Computed values

formula	space group	system	theory	remark	result
hydroxylated monoclinic HfO2(-111), with 2.3 terminal OH and 2.3 bridging OH per nm²	-	band of the antisymmetric C-H stretch of CH3 bonded to In (4 modes per cell) at the reacting site after the step O-H* + InMe3 → O-InMe2* + CH4, 1.3 nm² cell	PBEsol	not checked against measurements; another conformer than in r2SCAN+rVV10; noisy force constants; the product may have lower forms; rough, from few k-points	IR intensity per cell summed over both in-plane directions 18 km/mol
PH3 adsorbed on the clean NiO(100) surface	-	not dissociated, surface concentration 0.73E14 cm-2	r²SCAN+rVV10	no Hubbard U	d_min(P_ads-Ni_surf) 2.30 Å; largest change in P–H bond distance upon adsorption -0.006 Å
HBr* decomposition into Br* + H* on molybdenum/silicon-terminated tetragonal MoSi2(110)	-	-	rev-vdW-DF2	not checked against measurements	reaction energy with each species adsorbed separately -1.25 eV
In-Ga-O in the amorphous phase (In:Ga at. ratio 1:1)	-	O atom (bonded to 2 In and 2 Ga; 2.89 Å from the defect) at an O vacancy (charge 0; the missing O was bonded to 3 Ga; nearest metals Ga at 1.4 Å, Ga at 1.9 Å, Ga at 2.3 Å, In at 3.4 Å and Ga at 3.7 Å)	HSE06 on r²SCAN geometries	such values missed their lab check; a learned potential made the glass	electric quadrupole coupling constant C_Q of the O-17 nucleus 3.80 MHz
Cu	Fm-3m	free-standing 1.24 nm thick (111) film, 6 atomic layers, with 9 Cl atoms/nm² adsorbed in an ordered layer on the top face	PBEsol on rescaled r²SCAN geometries	not checked against measurements; the adsorbed atoms are so close that they probably repel and overlap	energy of adsorption per chlorine atom from 1/2 Cl2, negative when bound, neglecting zero-point vibrations -0.96 eV
ordered GeSe0.25S0.75	P-1, triclinic	germanium-site tantalum, chemically ordered alloy, 2i site, 3 S neighbors, mean bond length 2.44 Å	r²SCAN+rVV10 with HSE06 band edges	spin-orbit coupling matters here, and is left out; less sure for a partly filled d or f shell; a charge may not be stable	(2+/3+) triple donor level above the valence band 0.10 eV; (2+/3+) triple donor level below the conduction band 1.52 eV; (2-/-) double acceptor level above the valence band 1.35 eV; (2-/-) double acceptor level below the conduction band 0.26 eV
TiO2(101) (anatase, clean surface)	-	etch step *OH + *OH → *O + H2O(g) (H2O forming from OH and a neighbouring OH; once the site has reacted with 2 HBr), periodic slab with a lateral area of 1.16 nm²	transition-state theory on r²SCAN+rVV10	not checked against measurements; the initial surface may have a lower form; the products lie above the transition state	log10(k/s⁻¹) for barrier crossing at 25 °C -0.7; log10(k/s⁻¹) for barrier crossing at 250 °C 4.9; log10(k/s⁻¹) for barrier crossing at 600 °C 7.8
the gas-phase protolysis Ru(CH2CHCH2)2(cod) + CH3OH → Ru(CH2CHCH2)(CH3O)(cod) + CH3CHCH2	-	cod: 1,5-cyclooctadiene	PBE0-D3(BJ)//ωB97X-D3(BJ)	the same calculation in ωB97M-V missed its lab check on transition metals' reaction enthalpies	Δ_rH(298 K) 58.0 kJ mol⁻¹